Q: What does transition-state theory on rev-vdW-DF2//r2SCAN+rVV10 (no better than guessing on published processes) give for the initial uptake of MoCl5 after the inhibitor (dimethylamino)trimethylsilane (100 Pa; a full layer wherever it stays) on bare Mo(110) vs. a-SiO₂ (4.1 OH/nm²) (under 10 Pa of precursor) (remark: this method missed its lab check on sticking probabilities; first steps on ideal surfaces, not a film's selectivity; one patch of a glass that a learned potential made; the slab has a lower form; this approach missed its lab check on selectivity; uptake on Mo(110) may be too high)?
A: The log10 of the uptake rate on Mo(110) over that on SiO2 (250 °C) is 17.3.

Task: estimate the r2SCAN meta-GGA result for an O atom (bonded to 1 In, 2 Ga and 1 Zn; 3.41 Å from the defect) at interstitial H (charge -1; as a hydroxyl; nearest metals Zn at 2.5 Å, Zn at 2.6 Å, In at 2.6 Å, In at 2.8 Å and Ga at 2.9 Å) in non-crystalline InGaZnO₄ (remark: not checked against measurements; a learned potential made the glass; metals trap two of the electrons, and in HSE06 such forms are almost never as stable as charge +1; includes a lasting rearrangement of the glass; without the cell's charged background, about 0.2 eV higher per unit of positive charge; with the core hole its sign may differ).
Answer: initial-state O 1s binding-energy shift (relative to its element's mean in the defect-free film) 0.38 eV and initial-state O 1s binding-energy shift (relative to the same atom without the defect) -0.04 eV

Task: estimate the ωB97M-V//ωB97X-D3(BJ) result for the gas-phase dissociative electron attachment e⁻ + CuMe2 → CuMe + CH3⁻ (remark: not checked against measurements; the double hybrid and the other functionals disagree).
Answer: thermochemical threshold energy at 0 K 1.15 eV

Task: estimate the r2SCAN meta-GGA result for an O atom (neighbours Ga at 1.83 Å (which has 3 O), Zn at 1.95 Å (4 O), In at 2.16 Å (5 O); 3.12 Å from the defect) at an O vacancy (charge +1; the missing O was bonded to 2 Ga and 1 Zn; nearest metals Ga at 1.9 Å, Zn at 2.0 Å, Ga at 2.2 Å, Ga at 3.7 Å and Zn at 3.9 Å) in amorphous In-Ga-Zn oxide (In:Ga:Zn = 1:3:2) (remark: a learned potential made the glass; this form is never the stable one in HSE06).
Answer: net s spin on the atom (in its PAW sphere) 0.004 electrons and net p spin on the atom (in its PAW sphere) 0.059 electrons

Q: What does HSE06 hybrid DFT give for a barium-for-aluminum substitution in aluminum arsenide (AlAs)?
A: The distance from the Ba atom to its nearest neighbour, As (charge +1) is 2.96 Å, the displacement of the Ba atom from the lattice site (charge +1) is 1.18 Å, the distance from the Ba atom to its nearest neighbour, As (charge 0) is 2.90 Å, the displacement of the Ba atom from the lattice site (charge 0) is 1.03 Å, the distance from the Ba atom to its nearest neighbour, As (charge -1) is 2.93 Å and the displacement of the Ba atom from the lattice site (charge -1) is 0.85 Å.

Task: estimate the RPBE//r2SCAN+rVV10 result for the reaction Ni* + 2 Cl* + 2 CO(g) → NiCl2(CO)2(g) at the added Ni atom (originally bonded to 4 Cl) on NiCl2(10-14) with one added NiCl2 unit (1.44 nm² cell) (remark: not checked against measurements; its electronic state is in doubt).
Answer: overall reaction energy per atom removed -1.44 eV

Task: estimate the HISS result for a silver-for-hafnium substitution in monoclinic hafnia (μ_tot(q = +1) = 0 μB, μ_tot(q = 0) = 1 μB) (remark: one charge is never the lowest (negative U); such values missed their lab check).
Answer: relaxation energy (charge 0, from the geometry of charge +1) 1.56 eV

Task: estimate the scalar-relativistic LDA result for a single gas-phase pair of neutral Al and Co atoms (lowest electronic state found, relative to the separated-atom limit) (remark: not checked against measurements).
Answer: interaction energy (1.6 Å apart) 0.142 eV, interaction energy (1.8 Å apart) -2.148 eV and interaction energy (2 Å apart) -2.939 eV

Task: estimate the LAK on r2SCAN geometries result for an O atom (bonded to 3 In and 1 Ga at 1.95 to 2.18 Å) in a-In-Ga-O (cation ratio In:Ga = 2:1) (melt-quench model no. 2, without defects) (remark: such values missed their lab check; a learned potential made the glass).
Answer: quadrupole coupling C_Q of ¹⁷O -1.76 MHz

Q: What does rev-vdW-DF2//r2SCAN+rVV10 give for the reaction N(surface) + 2 H2O(g) → 2 O(surface) + NH3(g) + 1/2 H2(g) on initially clean (100) surface of TiN after 11.2 N per nm² have each been replaced by 2 O (A = 0.71 nm² per surface cell) (remark: not checked against measurements; a rebuilt layer, which a real surface needn't reach)?
A: The mean reaction energy (from zero up to this coverage) is -2.08 eV and the mean reaction energy (from 8.4 per nm² up to this coverage) is -2.05 eV.

Q: What does transition-state theory on rev-vdW-DF2//r2SCAN+rVV10 give for the reaction Mo(CO)6 → Mo(CO)5* + CO at a full inhibitor layer of pivalic acid (bound by tBuCOOH + OH* → C5H9O2* + H2O; 3.6 per nm²), less one molecule per cell, on amorphous Al2O3 with 7.2 OH per nm² (1.11 nm² cell, gas at 10 Pa) (remark: not checked against measurements; one patch of a glass that a learned potential made; the slab has a lower form; with estimated vibrations)?
A: The log10 of the net rate per site in s⁻¹, ignoring competing reactions (150 °C) is -21.8, the log10 of the net rate per site in s⁻¹, ignoring competing reactions (250 °C) is -17.7 and the log10 of the net rate per site in s⁻¹, ignoring competing reactions (350 °C) is -14.9.

Task: estimate the HSE06 on r2SCAN geometries result for a Zn atom (neighbours O at 1.92, 1.95, 2.01 and 2.10 Å; H at 1.74 Å; nearest metal Zn at 2.64 Å; 1.74 Å from the defect) at interstitial H (charge 0; as H on metal; nearest metals Zn at 1.6 Å, Zn at 1.7 Å, Zn at 1.9 Å, Zn at 3.2 Å and Zn at 3.2 Å) in amorphous multicomponent oxide with In, Ga and Zn cations in a mole ratio of 2:1:3 (remark: a learned potential made the glass; the structure isn't a minimum in HSE06; the isotropic part lacks core polarization; this form is never the stable one in HSE06).
Answer: isotropic ⁶⁷Zn hyperfine coupling -55.4 MHz, principal ⁶⁷Zn hyperfine value (smallest in size) -47.7 MHz, principal ⁶⁷Zn hyperfine value (middle in size) -48.9 MHz and principal ⁶⁷Zn hyperfine value (largest in size) -69.5 MHz

Task: estimate the GGA-PBEsol result for polar orthorhombic Hf₀.₅Zr₀.₅O₂ with both Sn substitution (6.25% of cation sites) and uncompensated O-site vacancies (3.12% of O sites) (σ = 0, Hf₁₅Zr₁₅Sn₂O₆₂ SQS (one configuration), monodomain, direction 1 = longest axis, direction 3 = +P defined from the fluorite structure) (remark: not checked against measurements).
Answer: piezoelectric constant d33 -1.6 pm/V, piezoelectric constant d31 -3.2 pm/V, piezoelectric constant d32 -3.4 pm/V, piezoelectric constant d15 -3.9 pm/V, piezoelectric constant d24 8.6 pm/V and piezoelectric constant d33,f of a clamped film (along c) -3.64 pm/V

Task: estimate the r2SCAN meta-GGA result for Cl substituting for Mo at the coincidence interface of tetragonal MoSi2(110) with Ta-terminated WC-type TaN(0001) (substituting for Mo 0.3 Å from the interface plane, one solute atom per 0.71 nm², matched at 4:9 surface cells, rotated by 0.1°, TaN strained by 2.8% and 2.5%) (remark: not checked against measurements; an idealized interface, with no sites tried inside the TaN; the solute relaxes over 1 Å off that site).
Answer: segregation energy from a substitutional site in bulk MoSi2 (negative if bound) -1.36 eV

Q: What does B2GP-PLYP-D3(BJ)//ωB97X-D3(BJ) give for the reaction MoO₂I₂(g) + e⁻ → MoOI₂⁺(g) + O⁻(g) + e⁻ (remark: not checked against measurements)?
A: The thermochemical threshold energy at 0 K is 13.32 eV.

Task: estimate the PBEsol ΔSCF on r2SCAN+rVV10 geometries result for a Cr atom (bonded to 6 C) of intact adsorbed Cr(CO)6 on pristine p(2×2)-reconstructed Si(100) with buckled dimers (θ = 0.85 nm⁻²) (remark: its lab check passed, but had no case like this; its calibration, in a metal, may not carry over; less sure, as electrons probably drifted into a level that the hole pulls down; less sure for a transition metal in a compound).
Answer: core-level Cr 2p3/2 binding energy (from the vacuum level of the adsorbate-free surface, calibrated to one measured line) 580.06 eV